DFT results

Task: estimate the r²SCAN ΔSCF on HSE06 geometries result for an O atom (bonded to 2 Si at 1.63 to 1.64 Å with an angle of 145°; 4.1 Å from the defect's centre; 0.1 Å into the Si from the interface) at a Si dangling bond (backed by three Si) (charge +1; 1.0 Å into the Si from the interface) in a stack of Si(001) with an overlayer of HfSiO4 (remark: atoms' shifts narrowly missed their lab check; one small model of the interface; a final state kept from drawing electrons into an empty level).
Answer: core-level O 1s binding-energy shift (relative to the same atom without the defect) 0.38 eV

Q: What does r²SCAN give for an O atom (bonded to 1 In and 2 Ga at 1.83 to 2.12 Å) in In-Ga-O in the amorphous phase (In:Ga at. ratio 1:2) (quenched sample no. 1, free of defects) (remark: such values missed their lab check; a learned potential made the glass)?
A: The quadrupole coupling C_Q of ¹⁷O is 5.97 MHz and the field-gradient asymmetry η is 0.11.

Q: What does HSE06 on r²SCAN+rVV10 geometries give for layered hexagonal Al0.67Sc0.33N (layers constrained to be planar) co-doped with 8.33% Be on the cation sublattice and 8.33% O on the anion sublattice (fully relaxed Al28Sc16Be4N44O4 supercell, one special quasi-random structure) (remark: this method missed its lab check)?
A: The calculated band gap (counting any defect levels) is 2.80 eV.

Q: What does binary-encounter-Bethe (BEB) theory on Hartree-Fock orbitals with an ωB97M-V threshold give for gaseous SiH(OMe) (name: hydrido(methoxo)silicon) (remark: not checked against measurements)?
A: The total electron-impact ionization cross section at 10 eV is 0.263 Å², the total electron-impact ionization cross section at 12 eV is 0.773 Å², the total electron-impact ionization cross section at 15 eV is 1.63 Å², the total electron-impact ionization cross section at 20 eV is 3.30 Å², the total electron-impact ionization cross section at 30 eV is 5.77 Å² and the total electron-impact ionization cross section at 50 eV is 7.65 Å².